Calculated properties

[r²SCAN] BaPdZn2Ga [Imm2]: ρλ along the worst axis = 23.1 ×10⁻¹⁶ Ω m²
[r²SCAN] Nb12Ge3As [Pmmm]: ρλ along the worst axis = 12.6 ×10⁻¹⁶ Ω m²
[r²SCAN] ordered Hf0.5Ti0.5P [P63mc]: ρλ along the worst axis = 38.0 ×10⁻¹⁶ Ω m²
[r²SCAN] RhPdZnGa [P4mm]: ρλ along the worst axis = 19.6 ×10⁻¹⁶ Ω m²
[r²SCAN] La5YIn4 [P4/mmm]: ρλ along the worst axis = 112 ×10⁻¹⁶ Ω m²
[r²SCAN] Hf4MnZn3 [P4/mmm]: ρλ along the worst axis = 117 ×10⁻¹⁶ Ω m²
[r²SCAN] CaAl2Ge2 [P-3m1]: ρλ along the worst axis = 485 ×10⁻¹⁶ Ω m²
[r²SCAN] Ba3Pd3Sn [Cmcm]: ρλ along the worst axis = 53.0 ×10⁻¹⁶ Ω m²
[r²SCAN] La2Cu3Ga [Imm2]: ρλ along the worst axis = 22.1 ×10⁻¹⁶ Ω m²
[r²SCAN] Pd8GaSn2 [Immm]: ρλ along the worst axis = 16.4 ×10⁻¹⁶ Ω m²
[r²SCAN] MgCuAg2 [I-4m2]: ρλ along the worst axis = 8.97 ×10⁻¹⁶ Ω m²
[r²SCAN] AgAu4Zn3 [I4/mmm]: ρλ along the worst axis = 14.0 ×10⁻¹⁶ Ω m²
[r²SCAN+rVV10] Co3AuSb12 [R-3]: ρλ along the worst axis = 33.4 ×10⁻¹⁶ Ω m², degree of transport spin polarisation = 48 %
[r²SCAN+rVV10] TiTa2Se2S4 [P3m1]: ρλ along the worst axis = 794 ×10⁻¹⁶ Ω m², degree of transport spin polarisation = 22 %
[r²SCAN] Sc4CuAuC2 [P-6m2]: ρλ along the worst axis = 32.4 ×10⁻¹⁶ Ω m², degree of transport spin polarisation = 17 %
[r²SCAN+rVV10] Ba3Ni2Sb4 [C2/m]: ρλ along the worst axis = 150 ×10⁻¹⁶ Ω m²
[r²SCAN] Ca2Pd6As3 [P-62m]: ρλ along the worst axis = 39.0 ×10⁻¹⁶ Ω m²
[r²SCAN] Ag4AuZn5 [P4/mmm]: ρλ along the worst axis = 10.1 ×10⁻¹⁶ Ω m²
[r²SCAN+rVV10] AgP2Se6 [C2/c]: ρλ along the worst axis = 150 ×10⁻¹⁶ Ω m²
[r²SCAN] Cr2Mn3C2 [C2/c]: ρλ along the worst axis = 61.7 ×10⁻¹⁶ Ω m², degree of transport spin polarisation = -3 %
[r²SCAN] ScPt6Sb [P4/mmm]: ρλ along the worst axis = 29.1 ×10⁻¹⁶ Ω m²
[r²SCAN] Ba5LaPd4 [C2/m]: ρλ along the worst axis = 39.7 ×10⁻¹⁶ Ω m²
[r²SCAN] RuRh4Al5 [P4/mmm]: ρλ along the worst axis = 24.1 ×10⁻¹⁶ Ω m²
[r²SCAN] Ba2MgGa2 [C2/m]: ρλ along the worst axis = 47.9 ×10⁻¹⁶ Ω m²